beta-hafnium nitride chloride was studied in r²SCAN+D4 (remark: or more), where its m*e along the heaviest axis equals 50 m_0.